Computed values

According to r2SCAN+rVV10//rev-vdW-DF2, the reaction Ru(cymene)(chd)* + O* → Ru(chd)* + cyclo[C(CH(CH3)2)CHCHC(CH3)(O)CHCH]* on Ru(10-15) (chd: 1,3-cyclohexadiene, cymene: p-cymene) (remark: the same calculation in rev-vdW-DF2 missed its lab check; the barrier may be far too high, as the path may not begin at the reactant's lowest pose) has an activation barrier from reactants adsorbed at infinite separation of 3.10 eV.

According to r2SCAN+rVV10//rev-vdW-DF2, the reaction MoCp2* + O* → Mo(cyclo[CCHCHCHCH])(Cp)* + OH* on Mo(111) (remark: the same calculation in rev-vdW-DF2 missed its lab check) has an activation barrier from reactants adsorbed at infinite separation of 1.10 eV.